DFT results

- VTi3La2O10 (C222): r²SCAN+U field gradient Vzz (La) -9.27 ×10²¹ V/m², field gradient's asymmetry (La) 0.26, quadrupole coupling size (La) 46.2 MHz, highest NQR line (La) 9.83 MHz
- In3CuTi12 (P4/mmm): r2SCAN field gradient Vzz (Cu) -0.76 ×10²¹ V/m², field gradient's asymmetry (Cu) 0.00, quadrupole coupling size (Cu) 4.04 MHz, highest NQR line (Cu) 2.02 MHz
- C10H2F4O2S (P-1): r²SCAN+rVV10 field gradient Vzz (S) 17.3 ×10²¹ V/m², field gradient's asymmetry (S) 0.69, quadrupole coupling size (S) 29.0 MHz, highest NQR line (S) 15.6 MHz
- C10H20N4O4S (P-1): r²SCAN+rVV10 field gradient Vzz (S) 21.2 ×10²¹ V/m², field gradient's asymmetry (S) 0.56, quadrupole coupling size (S) 35.6 MHz, highest NQR line (S) 18.7 MHz